Computed values

Nb₂WB₆ (R3̄m)
functional: PET-MAD-S 1.6 (machine-learned potential)
shear modulus (Hill average): 156.9 GPa
Young's modulus (Hill average): 379.5 GPa
highest zone-centre vibration of the computed cell: 808.1 cm⁻¹
Poisson's ratio (Hill average): 0.209
longitudinal speed of sound in a polycrystal: 6.951 km/s
transverse speed of sound in a polycrystal: 4.216 km/s

Zr₃Pt₆Fe₂Co (C2/m)
functional: PET-OMat-S (machine-learned potential)
shear modulus (Hill average): 95.93 GPa
Young's modulus (Hill average): 243.1 GPa
Poisson's ratio (Hill average): 0.267
longitudinal speed of sound in a polycrystal: 4.586 km/s
transverse speed of sound in a polycrystal: 2.584 km/s
elastic Debye temperature: 342.9 K